Simulation summary

Formula	Case	Theory	Remark	Result
a-SiO2 with an OH site density of 4.1 sites/nm²	reaction O-[C3H9Si]* + Mo(NtBu)2(NMe2)2 → O-Mo(NtBu)2(NMe2)* + [C3H9Si]NMe2 (Mo(NtBu)2(NMe2)2 = bis(tert-butylimido)bis(dimethylamido)molybdenum) at a full inhibitor layer of (dimethylamino)trimethylsilane (bound by SiMe3(NMe2) + H* → SiC3H9* + C2H7N; 2.8 per nm²), surface cell area 1.45 nm²	ωB97M-V//r2SCAN+rVV10	not checked against measurements; from a constrained structure, not a true saddle; one patch of a glass that a learned potential made; the slab has a lower form	saddle-point energy relative to the isolated reactants 1.57 eV; surface reaction barrier starting from the adsorbed state 2.39 eV
clean Ru(0001) surface	reaction Ru(C6H6)(chd) → Ru(chd)* + C6H6* (Ru(C6H6)(chd) = (benzene)(1,3-cyclohexadiene)ruthenium) at a full inhibitor layer of acetic acid (bound by AcOH → C2H3O2* + ½ H2; 7.6 per nm²), surface cell area 1.57 nm²	optB88-vdW//r2SCAN+rVV10	not checked against measurements; a structure isn't fully relaxed; a surface atom is drawn up, over an unknown barrier; the top may be a constrained point on the way into the layer	saddle-point energy relative to the isolated reactants 5.35 eV; change in transition-state energy on inhibition, inhibited minus uninhibited, most favourable site on each surface 7.74 eV
a-Si3N4 with 4.3 NH2/nm² and 4.3 NH/nm²	reaction [C2H3O2]* + MoO2Cl2 → Cl* + [C2H3O2]MoO2Cl at a full inhibitor layer of acetic acid (bound by AcOH + NH2* → C2H3O2* + NH3; 4.3 per nm²), surface cell area 1.16 nm²	HSE06-D3(BJ)//r2SCAN+rVV10	not checked against measurements; from a constrained structure, not a true saddle; its edge-sharing tetrahedra may be unusually reactive; one patch of a glass that a learned potential made; the slab has a lower form	saddle-point energy relative to the isolated reactants 0.97 eV; surface reaction barrier starting from the adsorbed state 2.09 eV
bare W(110)	reaction Hf(OiPr)4 → Hf(OiPr)3* + OiPr* (Hf(OiPr)4 = tetraisopropoxohafnium) at a full inhibitor layer of bis(dimethylamino)dimethylsilane (bound by SiMe2(NMe2)2 → SiC4H12N* + C2H6N*; 1.3 per nm²), less one molecule per cell,, 1.48 nm² cell	r2SCAN+rVV10	not checked against measurements	saddle-point energy relative to the isolated reactants -2.59 eV; surface reaction barrier starting from the adsorbed state 0.36 eV; change in transition-state energy on inhibition, inhibited minus uninhibited, most favourable site on each surface 0.89 eV; reaction energy from the separated reactants to the adsorbed products -2.77 eV